Ga3 Zn1 (No. 123) by hybrid DFT (HSE06) => N(E) within ~0.2 eV of EF 0.331 states/eV per atom, Fermi velocity averaged over the Fermi surface 14.34 10⁵ m/s
Co1 Ga5 Y1 (No. 123) by DFT-LDA => N(E) within ~0.2 eV of EF 0.258 states/eV per atom
W2RuCo3 (R-3m), on the lattice of Nb2RuCo3 by TM => N(E) within ~0.2 eV of EF 1.067 states/eV per atom, spin polarisation near the Fermi level -18.79 %, maximum atom-resolved spin moment 1.310 μB
Zr4RhPdP2 (Pm) by DFT (PBEsol) => N(E) within ~0.2 eV of EF 0.677 states/eV per atom
FePSe (Immm), on the lattice of TiPSe by MS0 => N(E) within ~0.2 eV of EF 0.741 states/eV per atom, spin polarisation near the Fermi level -15.71 %, maximum atom-resolved spin moment 2.524 μB
Cu4 Ni1 Pt2 Rh1 (No. 139), (001) biaxial strain, ε = -0.5% by r2SCAN+SOC => N(E) within ~0.2 eV of EF 1.210 states/eV per atom, ΔE vs. the undeformed cell 0.380 meV per atom, avg. in-plane stress (+ = tension) -0.854 GPa
Al5 Ni4 Pt1 (No. 83), (001) biaxial strain, ε = -3% by DFT (PBEsol) => N(E) within ~0.2 eV of EF 0.398 states/eV per atom, ΔE vs. the undeformed cell 7.603 meV per atom, avg. in-plane stress (+ = tension) -2.617 GPa
C4 Ti2 W1 Zr1 (No. 12) by DFT (PBEsol) => N(E) within ~0.2 eV of EF 0.305 states/eV per atom
SrCu2GeO4 (I-42m) by DFT (r2SCAN) => N(E) within ~0.2 eV of EF 0.109 states/eV per atom
Au2 Gd1 Li1 (No. 225) by DFT (PBEsol) => N(E) within ~0.2 eV of EF 0.680 states/eV per atom, Fermi velocity averaged over the Fermi surface 5.691 10⁵ m/s, spin polarisation near the Fermi level -12.16 %, stiffness matrix element C11 90.52 GPa, stiffness matrix element C12 70.32 GPa, stiffness matrix element C44 -8.27 GPa
Co2NiSi2 (P3m1), on the lattice of Pd2NiSi2 by DFT (PBEsol) => N(E) within ~0.2 eV of EF 1.034 states/eV per atom, spin polarisation near the Fermi level -37.00 %, maximum atom-resolved spin moment 1.849 μB
Co3 Ni1 (No. 194), [1-100] axis strained uniaxially by -2.4% by OFR2 => N(E) within ~0.2 eV of EF 0.604 states/eV per atom, spin polarisation near the Fermi level -51.68 %, maximum atom-resolved spin moment 1.686 μB
Au5 W1 (No. 189) by AM05 => N(E) within ~0.2 eV of EF 0.567 states/eV per atom
Cu2 Li2 Pd1 (No. 166), in the PdCu2Zn2 lattice by r2SCAN+D3(BJ) => N(E) within ~0.2 eV of EF 0.247 states/eV per atom
Ag1 Cl3 K1 (No. 167), starting from the R-3c structure by DFT (PBEsol) => N(E) within ~0.2 eV of EF 0.254 states/eV per atom
ordered LaAs0.8Sb0.2 (No. 166) by DFT (r2SCAN) => N(E) within ~0.2 eV of EF 0.079 states/eV per atom
K1 Se6 U2 (No. 71) by DFT (r2SCAN) => N(E) within ~0.2 eV of EF 0.223 states/eV per atom, spin polarisation near the Fermi level 61.16 %, maximum atom-resolved spin moment 2.020 μB
OsSn2 (I4/mcm), +3% uniaxial strain along [100], other dimensions held by DFT (PBEsol) => N(E) within ~0.2 eV of EF 0.856 states/eV per atom, ΔE vs. the undeformed cell 13.06 meV per atom, tension-positive uniaxial stress 6.823 GPa
Ni2 Sb1 Sn1 (No. 187), (11-20) biaxial strain, ε = +2.25% by DFT (r2SCAN) => N(E) within ~0.2 eV of EF 0.499 states/eV per atom, Fermi velocity averaged over the Fermi surface 6.434 10⁵ m/s, ΔE vs. the undeformed cell 9.097 meV per atom, avg. in-plane stress (+ = tension) 3.717 GPa
Si7C (Pm) by DFT (r2SCAN) => N(E) within ~0.2 eV of EF 0.051 states/eV per atom
V5Cr3 (P4/mmm) by DFT-LDA => N(E) within ~0.2 eV of EF 1.167 states/eV per atom
Ag1 Mg4 Pd1 Pt2 (No. 166) by rev-vdW-DF2 => N(E) within ~0.2 eV of EF 0.334 states/eV per atom
Ca2TaZrO6 (R3) by OFR2 => N(E) within ~0.2 eV of EF 0.295 states/eV per atom
In1 Ni2 Pd1 Sb1 (No. 156), (0001) biaxial strain, ε = +1% by DFT (PBEsol) => N(E) within ~0.2 eV of EF 0.537 states/eV per atom, ΔE vs. the undeformed cell 2.969 meV per atom, avg. in-plane stress (+ = tension) 2.910 GPa